CoNiO4 (cobalt nickel oxide), two-dimensional crystal, +2% uniaxial strain along a shortest lattice vector, other dimensions held
functional: GGA-PBE
DOS within ~0.2 eV of EF: 0.429 states/eV per atom
spin polarisation of the electronic states near the Fermi level: -92.35 %
max. atomic spin moment ms: 0.765 Bohr magnetons

tetragonal ZnF2, at 2.5 GPa
functional: HSE
computed Eg: 6.09 eV
experiment: ZnF2 (P42/mnm) at ambient pressure: band gap 7.0 eV